First-principles data

We ran PET-OMat-S (machine-learned potential) on hexagonal Pd$_{2}$Ge in P$\bar{6}$2m, no. 189 (ε$_{biax}$ = -2% in the (0001) plane) and found that its average volume per atom is 15.4 A^3/atom.
We ran LDA on In3AlAs4 in P3m1 (+0.75% biaxial strain in the (0001) plane) and found that its E$_{strained}$ − E$_{unstrained}$ is 1.196 meV/atom and its average in-plane stress (tensile positive) is 0.987 GPa.
When GaAlNAs in R3m, no. 160 (+1.2% shear deformation between [0001] and [11$\bar{2}$0]) is calculated with r²SCAN (remark: doubtful), the electrical resistivity at 300 K is 72.3 μΩ cm.
We ran r²SCAN-L on Hf$_{2}$SnS$_{4}$Se$_{2}$ in Cm, no. 8 (remark: doubtful) and found that its effective mass of electrons is 0.71 m_e.
We ran HSEsol on Pb$_{3}$ZnSe$_{3}$Te in R3m, no. 160 (cell parameters taken from Pb$_{3}$CdSe$_{3}$Te) and found that its calculated energy band gap is 0.77 eV.
We ran PBEsol on HSE06 bands + SOC on HP3-silicon disulfide (+2.25% [110] uniaxial strain) and found that its directionally averaged electron mobility at room temperature is 120.4 cm²/(V s), its longitudinal electron mobility (parallel to stress, 300 K) is 106.6 cm²/(V s), its mean transverse electron mobility (⊥ to the loading axis, 300 K) is 127.3 cm²/(V s), its hole mobility at room temperature averaged over x, y and z is 22.32 cm²/(V s), its hole mobility parallel to the applied stress at room temperature is 21.66 cm²/(V s) and its mean hole mobility transverse to the applied stress at room temperature is 22.65 cm²/(V s).
When GeSSe in P$\bar{3}$m1, no. 164 (cell parameters taken from HfSSe) is calculated with r²SCAN+rVV10, the average nearest-neighbour interatomic distance is 2.536 angstrom and the average Ge-site bond length (6 nearest neighbors) is 2.548 angstrom.
We ran PET-OMat-S (machine-learned potential) on InGa3P4 in Pm (at 1.5 GPa) and found that its average volume per atom is 21.8 A^3/atom.
We ran GGA-PBEsol on Y$_{2}$W$_{2}$O$_{9}$ in P$\bar{1}$, no. 2 (cell parameters taken from La$_{2}$W$_{2}$O$_{9}$) and found that its average nearest-neighbour interatomic distance is 1.926 angstrom and its average Y-site bond length (9 nearest neighbors) is 2.517 angstrom.
When Hg$_{2}$Zn$_{3}$CdSe$_{6}$ in P1, no. 1 is calculated with DD-r²SCANH, the calculated energy band gap is 1.36 eV.
We ran rev-vdW-DF2 on InGeSbS in P3m1, no. 156 (cell parameters taken from InGeAsS) (remark: doubtful: the gap is so narrow that the bands may be crossed or inverted) and found that its calculated E$_{g}$^dir is 0.293 eV.
We ran rigid-ion Morse (force field) on NiGeO$_{3}$ in R$\bar{3}$, no. 148 and found that its lowest Γ-point phonon frequency excluding acoustic modes (imaginary reported as negative) is 169.2 cm^-1.
We ran HSE on ordered Sr$_{0.5}$Ca$_{0.5}$AuGa in P$\bar{3}$m1, no. 164 (+0.75% [1$\bar{1}$00] uniaxial strain) and found that its average volume per atom is 23.5 A^3/atom.
We ran GGA-PBEsol on NaBeN in P6$_{3}$/mmc, no. 194 and found that its elastic stiffness constant C$_{33}$ is 153.8 GPa, its elastic stiffness constant C$_{44}$ is 45.85 GPa, its ν (Hill average) is 0.190, its longitudinal wave velocity of the polycrystalline aggregate is 9.054 km s⁻¹, its transverse acoustic velocity v$_{T}$ in polycrystalline form is 5.604 km s⁻¹ and its Debye temperature Θ$_{D}$ from the average sound velocity is 854.4 K.
We ran GGA-PBEsol on MnZnSe2 in R-3m (remark: not the ground state) and found that its average volume per atom is 18.6 A^3/atom.
We ran GGA-PBEsol on MnCuP4 in P2/m (remark: without LO-TO splitting) and found that its highest optical phonon frequency at Γ is 456 cm^-1.